First-principles data

## rhombohedral Ba4Si5Ge3 (R3, rhombohedral)
DFT (PBEsol) results
alloy formation enthalpy from the P4332 parent compounds BaSi2 and BaGe2: 10.09 meV per atom